First-principles data

r2SCAN+U predicts that CoAuO2 (R-3m) has a K0 of 213 GPa.
r²SCAN gives MnNiGa₂ (P4/mmm) an elastic stiffness C11 of 169 GPa, an elastic stiffness C12 of 80.6 GPa, an elastic stiffness C13 of 112 GPa, an elastic stiffness C33 of 155 GPa, an elastic stiffness C44 of 88.0 GPa and an elastic stiffness C66 of 77.0 GPa.
HSE gives Y₃Al₃Cr₂O₁₂ (Ia-3d) a calculated direct band gap of 5.03 eV.
r2SCAN+rVV10 gives CsInTe₂ (C2/c) a mean energy of the filled tellurium 5s states measured from the valence band edge of -10.10 eV, a Te 5p PDOS per atom integrated over occupied states of 4.6 and a mean energy of the filled tellurium 5p states measured from the valence band edge of -1.33 eV.
r²SCAN predicts that Tm₄Ni₂InGe₄ (C2/m) has a DOS at the Fermi level of 0.28 per eV per atom.
r2SCAN+rVV10 gives K₂NaIrBr₆ (R-3) a me* (DOS) of 2.1 m₀, a 300 K effective density of conduction-band states NC of 7.9e+19 cm⁻³, an energy separation to the next conduction band of 0.54 eV, an effective mass of holes of 2.8 m₀, a valence-band density-of-states effective mass of 5.3 m₀ and an effective density of states in the valence band at 300 K of 3e+20 cm⁻³.
r²SCAN predicts that copper magnesium tin selenide (P-42m) has a shear modulus of 22.6 GPa, a modulus of elasticity in tension of 60.1 GPa, a Poisson's ratio (μ) of 0.33, a density of 5.07 g/cm³, a bulk modulus (K) of 59.4 GPa and an elastic anisotropy index Aᵁ of 0.88. Experiment gives Cu2MgSnSe4 (tetragonal, I-42m) a density of 5.197 g/cm³ (X-ray density).
r2SCAN+rVV10 gives RbNa₂PSe₄ (P-42₁c) a Rb 4p PDOS per atom integrated over occupied states of 6.0, a mean energy of the filled rubidium 4p states measured from the valence band edge of -10.39 eV, a P 3p PDOS per atom integrated over occupied states of 2.9, a Se 4p PDOS per atom integrated over occupied states of 4.8 and a mean energy of the filled selenium 4p states measured from the valence band edge of -1.78 eV.
r²SCAN predicts that Co4RhPd (F-43m) has an interband contribution to ε2 at 3 eV of 20 and an interband contribution to ε2 at 5 eV of 5.4.
r²SCAN predicts that LiCaNp₂O₈ (C2/m) has a local magnetic moment on Np of 0.46 Bohr magnetons.
r2SCAN shifted to the HSE06 gap gives Li5AmO5 (C2/m) an energy at which direct absorption first reaches 1 per micrometre of 3.53 eV, a calculated E_onset − Eg of 0.40 eV, an energy at which direct absorption first reaches 10 per micrometre of 4.68 eV, an α_direct at λ = 589 nm of 0.00 per μm and a maximum theoretical PV efficiency for a 0.5-micrometer-thick absorber (direct absorption only) of 1.4 %.
r2SCAN + SOC gives Sr₂CaSnSe₄ (P2/m) a bandgap (r2SCAN, SOC included) of 2.01 eV.
r²SCAN gives BiRhTeO6 (P-31c) a Bader partial charge averaged over Bi sites of 2.13 e, a Bader partial charge averaged over Rh sites of 1.42 e, a Bader partial charge averaged over Te sites of 3.33 e and a Bader partial charge averaged over O sites of -1.15 e.
r2SCAN+rVV10 gives C2H6ClCuSe (P21/c) a valence-band density-of-states effective mass of 14 m₀, an effective density of states in the valence band at 300 K of 1.3e+21 cm⁻³ and an E(VB) − E(VB−1) of 0.00 eV.
HSE predicts that potassium zinc phosphate (Pna2₁) has a calculated electronic band gap of 6.04 eV.
r²SCAN gives SrCu₂Ge (P6₃/mmc) an interband contribution to ε2 at 3 eV of 7.7 and an interband contribution to ε2 at 5 eV of 5.3.